clean Mo(110), ordered monolayer of the phosphonic acid C7H9O3P (R-PO(OH)2 → RPO3H* + ½ H2, R = benzyl) by r²SCAN+rVV10 on rev-vdW-DF2 geometries (remark: not checked against measurements; a small difference, which magnifies errors) -> grafting energy per additional molecule between grafting densities of 3.58 and 4.09 nm⁻² (negative = favourable) -4.2 eV, grafting energy per additional molecule between grafting densities of 4.09 and 4.77 nm⁻² (negative = favourable) -2.0 eV
Si(111) with a full monolayer of H, one bound to each top Si atom, C atom (in C3H7O; bonded to 3 H and C; one of 2 alike) of reacted acetone (turned into C3H7O (with H from the slab, on Si)), 0.87 nm⁻² coverage by PBEsol ΔSCF on r²SCAN+rVV10 geometries (remark: other products may be lower) -> C 1s core ionization energy (relative to the vacuum level of the surface with no adsorbate, calibrated using one experimental peak) 289.45 eV
reaction Ni(iPr-dad)2* → Ni(CH3CH(CH3)NCHCHNC(CH3)CH3)(iPr-dad)* + H* on Ni/Si-terminated NiSi(111) precovered with 2.6 H per nm², 1.54 nm² cell, iPr-dad: 1,4-diisopropyl-1,4-diazabutadiene by harmonic transition-state theory on rev-vdW-DF2 (remark: this method missed its lab check on clean surfaces' barriers; may be too fast, as any rise to the separated fragments isn't counted) -> decadic logarithm of the forward rate coefficient in s⁻¹ at 200 °C 9.3, decadic logarithm of the forward rate coefficient in s⁻¹ at 300 °C 9.9, decadic logarithm of the forward rate coefficient in s⁻¹ at 400 °C 10.3
rutile SnO2 in P42/mnm, cadmium-for-tin substitution, charge 0, spin 1, about D2h symmetry, nucleus: Sn with 6 O at 2.04 to 2.07 Å, 2.04 Å from the atom with the most spin, mean of 2 alike by PBEsol on HSE06 geometries (remark: the isotropic part lacks core polarization) -> a_iso(¹¹⁹Sn) 101 MHz, anisotropic ¹¹⁹Sn hyperfine coupling constant b (A∥ = a + 2b) 0.77 MHz